Computed values

the Si_2Ge≡Ge• dangling bond with added F, near the SiO2/relaxed Si0.5Ge0.5(001) interface (0.9 Å into the Si0.5Ge0.5 from interface 1) was studied in HISS (remark: one site in one model; the site was built around H, so may be tight; a lower structure may be missing; the passivant doesn't stay bonded at the defect; the defect moves or rebonds away from this site; not checked against measurements), where its E_bind of F (isolated-atom reference, positive = stable against loss of the atom), same charge -1 with and without the atom equals 3.70 eV. a •N≡Ga3 dangling bond with an added F, near the interface of Si3N4 on polar-face GaN (1.1 Å into the GaN from interface 2, the N face, (000-1), of GaN against Si3N4) was studied in DFT-r2SCAN (remark: one site in one model; the site was built around H, so may be tight; a lower structure may be missing; the passivant doesn't stay bonded at the defect; the defect moves or rebonds away from this site; its depth differs with its charge; not checked against measurements), where its E_bind of F (isolated-atom reference, positive = stable against loss of the atom), same charge -1 with and without the atom equals 3.37 eV, its binding energy relative to an isolated F atom with the Fermi level at midgap of GaN (positive = bound) equals 3.37 eV and its energy released on binding a free F atom with the Fermi level at the bottom of the GaN conduction band equals 4.53 eV. Within DFT-r2SCAN, a dangling Si bond with mixed Si2O back-bonding and added F, near the interface of Hf0.5Zr0.5O2/SiO2 on Si(001) (0.5 Å into the Si from interface 4, the lower (001) face of Si against SiO2) (remark: one site in one model; the site was built around H, so may be tight; a lower structure may be missing; not checked against measurements) is found to have an E_bind of F (isolated-atom reference, positive = stable against loss of the atom), same charge 0 with and without the atom of 6.36 eV, a binding energy relative to an isolated F atom with the Fermi level at the Si valence band maximum (positive = bound) of 6.36 eV, a F binding energy with respect to the isolated atom, Fermi energy at the centre of the Si band gap (positive if binding is favourable) of 6.36 eV and an E_b vs. free F atom (E_F = E_C of Si, positive if bound) of 6.36 eV. Within DFT-r2SCAN, V_O–F complex near the a-Al2O3/a-SiO2 interface (2.6 Å into the amorphous Al2O3 from interface 1) (remark: one site in one model; includes a wider rearrangement of the stack; not checked against measurements) is found to have an E_bind of F (isolated-atom reference, positive = stable against loss of the atom), same charge -1 with and without the atom of 7.42 eV and a binding energy with respect to atomic F (positive = exothermic binding) at E_F = E_C of amorphous Al2O3 of 6.74 eV. Within DFT-HSE06, substitutional N on the O site plus added F near the a-SiO2/a-InGaZnO4 heterointerface (interface model 2) (1.5 Å into the amorphous InGaZnO4 from interface 1) (remark: one site in one model; includes a wider rearrangement of the stack; an unsure charge correction; its depth differs with its charge; not checked against measurements) is found to have a F binding energy with E_F at the valence band edge of a-InGaZnO4 (free-atom reference, positive = bound) of 1.42 eV and a fluorine binding energy (positive when bound, relative to the free atom) for a midgap Fermi level in amorphous InGaZnO4 of 2.73 eV. Within HISS, Al_In with added F near the a-HfO2/a-In2O3 interface (3.0 Å into the amorphous In2O3 from interface 1) (remark: one site in one model; includes a wider rearrangement of the stack; not checked against measurements) is found to have a binding energy with respect to atomic F (positive = exothermic binding) at E_F = E_C of amorphous In2O3 of 4.56 eV. Within DFT-HSE06, the F-decorated V_O near the interface between the (100) face of orthorhombic Hf0.5Zr0.5O2 and amorphous SiO2 (1.8 Å into the orthorhombic Hf0.5Zr0.5O2 from interface 1) (remark: one site in one model; the defect moves or rebonds away from this site; not checked against measurements) is found to have a binding energy (positive if bound) relative to a free F atom (Fermi level at the VBM of orthorhombic Hf0.5Zr0.5O2) of 0.99 eV and a binding energy (positive if bound) relative to a free F atom (Fermi level at mid-gap of orthorhombic Hf0.5Zr0.5O2) of 3.77 eV. Within DFT-r2SCAN, an O vacancy with added F near the interface of SiO2 on Si(001) (model 3) (0.3 Å into the Si from interface 1) (remark: one site in one model; not checked against measurements) is found to have an E_bind of F (isolated-atom reference, positive = stable against loss of the atom), same charge 0 with and without the atom of 4.44 eV, a binding energy relative to an isolated F atom with the Fermi level at the Si valence band maximum (positive = bound) of 5.13 eV, a F binding energy with respect to the isolated atom, Fermi energy at the centre of the Si band gap (positive if binding is favourable) of 4.75 eV and an E_b vs. free F atom (E_F = E_C of Si, positive if bound) of 4.52 eV. C_O with added F near the a-HfO2/a-InGaZnO4 interface (3.1 Å into the amorphous InGaZnO4 from interface 1) was studied in HISS (remark: one site in one model; includes a wider rearrangement of the stack; its depth differs with its charge; not checked against measurements), where its E_bind of F (isolated-atom reference, positive = stable against loss of the atom), same charge +3 with and without the atom equals 3.28 eV. Within DFT-HSE06, the F-decorated V_O near the interface between the (100) face of orthorhombic Hf0.5Zr0.5O2 and amorphous Al2O3 (0.0 Å into the amorphous Al2O3 from interface 1) (remark: one site in one model; a lower structure may be missing; not checked against measurements) is found to have a binding energy (positive if bound) relative to a free F atom (Fermi level at the VBM of orthorhombic Hf0.5Zr0.5O2) of 2.35 eV and a binding energy (positive if bound) relative to a free F atom (Fermi level at mid-gap of orthorhombic Hf0.5Zr0.5O2) of 5.13 eV. V_O–F complex near the a-La2O3/a-SiO2 interface (2.4 Å into the amorphous La2O3 from interface 1) was studied in DFT-r2SCAN (remark: one site in one model; not checked against measurements), where its E_bind of F (isolated-atom reference, positive = stable against loss of the atom), same charge +1 with and without the atom equals 7.09 eV and its E_bind of F (isolated-atom reference, positive = stable against loss of the atom), same charge 0 with and without the atom equals 6.95 eV. Within DFT-HSE06, an N dangling bond (backed by two Si) with added F near the interface of nitrided SiO2 on Si0.75Ge0.25(110) strained to Si (0.2 Å into the Si0.75Ge0.25 from interface 2) (remark: one site in one model; the defect moves or rebonds away from this site; the site was built around H, so may be tight; a lower structure may be missing; not checked against measurements) is found to have an E_bind of F (isolated-atom reference, positive = stable against loss of the atom), same charge 0 with and without the atom of 1.02 eV, a binding energy relative to an isolated F atom (positive if bound) with the Fermi level at the valence band maximum of Si0.75Ge0.25 of 0.67 eV, a binding energy relative to an isolated F atom with the Fermi level at midgap of Si0.75Ge0.25 (positive = bound) of 1.02 eV and an energy released on binding a free F atom with the Fermi level at the bottom of the Si0.75Ge0.25 conduction band of 1.02 eV.